{"compound": "Li5B4", "space_group": "P-3m1", "method": "r²SCAN", "ρ [g/cm^3]": 1.13, "formation energy ΔEcp relative to the most competing phases [meV per atom]": 56, "atomisation energy per atom [eV per atom]": 3.79, "DOS(EF) [per eV per atom]": 0.21}
{"compound": "TiNi₄H", "space_group": "#83", "method": "r²SCAN", "ρ [g/cm^3]": 8.10, "formation energy ΔEcp relative to the most competing phases [meV per atom]": 57, "atomisation energy per atom [eV per atom]": 4.53, "DOS(EF) [per eV per atom]": 0.11}
{"compound": "BaCu3Au2", "space_group": "P6/mmm", "method": "r²SCAN", "ρ [g/cm^3]": 10.47, "formation energy ΔEcp relative to the most competing phases [meV per atom]": 174, "atomisation energy per atom [eV per atom]": 3.65, "DOS(EF) [per eV per atom]": 0.43}
{"compound": "BeGa₂GeN₄", "space_group": "#31", "method": "r²SCAN", "ρ [g/cm^3]": 5.60, "formation energy ΔEcp relative to the most competing phases [meV per atom]": 19, "atomisation energy per atom [eV per atom]": 4.75}
{"compound": "Sc5SiTe5", "space_group": "C2/m", "method": "r2SCAN+rVV10", "ρ [g/cm^3]": 5.14, "formation energy ΔEcp relative to the most competing phases [meV per atom]": 33, "atomisation energy per atom [eV per atom]": 4.80, "DOS(EF) [per eV per atom]": 0.27}
{"compound": "Ti2NbAg4Au2In", "space_group": "P4/mmm", "method": "r²SCAN", "ρ [g/cm^3]": 10.57, "formation energy ΔEcp relative to the most competing phases [meV per atom]": 67, "DOS(EF) [per eV per atom]": 0.61}
{"compound": "KNaPtO₂", "space_group": "#11", "method": "r²SCAN", "ρ [g/cm^3]": 6.28, "atomisation energy per atom [eV per atom]": 3.85}
{"compound": "Sc₂C", "space_group": "#164", "method": "r²SCAN", "ρ [g/cm^3]": 3.13, "formation energy ΔEcp relative to the most competing phases [meV per atom]": 26, "atomisation energy per atom [eV per atom]": 5.77, "DOS(EF) [per eV per atom]": 0.44}
{"compound": "Ba₃Sr₂In₂Se₆", "space_group": "#166", "method": "r²SCAN", "ρ [g/cm^3]": 4.99, "formation energy ΔEcp relative to the most competing phases [meV per atom]": 38, "atomisation energy per atom [eV per atom]": 4.18}
{"compound": "Hg₃As₄O₈", "space_group": "#14", "method": "r2SCAN+rVV10", "ρ [g/cm^3]": 6.17, "formation energy ΔEcp relative to the most competing phases [meV per atom]": 96, "atomisation energy per atom [eV per atom]": 3.45}
{"compound": "PbCl2-type BaBr₂", "experiment": "density 4.781 g/cm³ (orthorhombic, 298 K), cohesive energy 283.2 kcal/mol (298 K)", "method": "r²SCAN", "ρ [g/cm^3]": 4.76, "atomisation energy per atom [eV per atom]": 4.11}
{"compound": "Fe₃Ni", "space_group": "#166", "method": "r²SCAN", "ρ [g/cm^3]": 8.18, "formation energy ΔEcp relative to the most competing phases [meV per atom]": 20, "atomisation energy per atom [eV per atom]": 4.70, "DOS(EF) [per eV per atom]": 0.53}
{"compound": "Ba12Hf6Zr5TiO36", "space_group": "P4/mmm", "method": "r²SCAN", "ρ [g/cm^3]": 7.23, "formation energy ΔEcp relative to the most competing phases [meV per atom]": 3, "atomisation energy per atom [eV per atom]": 6.91}
{"compound": "CdO", "space_group": "Fm-3m", "experiment": "density 8.15 g/cm³ (rock-salt), cohesive energy 3.2 eV per atom (rocksalt)", "method": "r2SCAN+rVV10", "ρ [g/cm^3]": 8.28, "atomisation energy per atom [eV per atom]": 3.40}
{"compound": "Tl2BiInS4", "space_group": "C2/m", "method": "r²SCAN", "ρ [g/cm^3]": 6.91, "formation energy ΔEcp relative to the most competing phases [meV per atom]": 11, "atomisation energy per atom [eV per atom]": 3.17}
{"compound": "LiCuTe", "space_group": "#120", "method": "r²SCAN", "ρ [g/cm^3]": 5.77, "formation energy ΔEcp relative to the most competing phases [meV per atom]": 37, "atomisation energy per atom [eV per atom]": 3.18}